DFT results

* gaseous Si2⁻, doublet, anion of: disilicon: ωB97X-D3(BJ) Si–Si interatomic distance 2.143 Å
* first transition state in the aqueous cleavage of the Si-Si bond of SiH-Si under the dimer of a nine-atom cage cut from Si(100) and capped with H (a cluster model of silicon) by OH⁻, 3 further explicit waters, etchant at 1 mol/L, associative path; at this point: Si-O forms: B3LYP-D4/C-PCM Si-Si bond distance (bond to the leaving group) 2.344 Å, absolute value of the imaginary frequency 121 cm⁻¹, length of the forming Si–O bond 2.364 Å, attack angle relative to the bond to the leaving group 82 degrees
* first transition state in the aqueous cleavage of the Si-Si bond of SiH(OSiH3)(SiH3)-SiH3 (a cluster model of silicon's native oxide) by water, 3 further explicit waters, in pure water, associative path; at this point: Si-O forms: B3LYP-D4/C-PCM Si-Si bond distance (bond to the leaving group) 2.377 Å, absolute value of the imaginary frequency 86 cm⁻¹, length of the forming Si–O bond 1.886 Å, attack angle relative to the bond to the leaving group 146 degrees
* gas-phase oxidative addition Cu(hfac) + Si2H6 → Cu(SiH3)2(hfac), hfac: hexafluoroacetylacetonate: ωB97X-D3(BJ) (remark: the bond is only partly broken in the product) length of the broken Si–Si bond at the product geometry 2.56 Å, Mayer bond order of the broken Si–Si bond in the product 0.53, Cu–Si internuclear separation for the product's new bond 2.30 Å, Mayer bond index for the Cu-Si bond formed in the product 0.60, partial charge on the product's copper atom (Hirshfeld scheme) 0.40 e
* gaseous Si(SiCl3), name: (trichlorosilyl)silicon: ωB97X-D3(BJ) Si–Si interatomic distance 2.280 Å
* the third transition state in the aqueous cleavage of the Si-Si bond of Si(SiH3)F2-SiH3 (a cluster model of silicon) by water (helped by F⁻), 3 further explicit waters, etchant at 1 mol/L, associative path; at this point: H transfer: B3LYP-D4/C-PCM Si-Si bond distance (bond to the leaving group) 4.175 Å, absolute value of the imaginary frequency 560 cm⁻¹
* first transition state in the aqueous cleavage of the Si-Si bond of Si(OH)3-SiH3 (a cluster model of silicon) by F⁻ with NH4⁺, 3 further explicit waters, etchant at 1 mol/L, its parts already together, associative path; at this point: Si-F forms: B3LYP-D4/C-PCM Si-Si bond distance (bond to the leaving group) 2.338 Å, absolute value of the imaginary frequency 46 cm⁻¹, length of the forming Si–F bond 2.640 Å, attack angle relative to the bond to the leaving group 79 degrees
* first transition state in the aqueous cleavage of the Si-Si bond of Si(SiH3)(OH)2-SiH3 (a cluster model of silicon) by NH2O⁻, 3 further explicit waters, etchant at 1 mol/L, associative path; at this point: Si-O forms: B3LYP-D4/C-PCM Si-Si bond distance (bond to the leaving group) 2.350 Å, absolute value of the imaginary frequency 67 cm⁻¹, length of the forming Si–O bond 2.444 Å, attack angle relative to the bond to the leaving group 81 degrees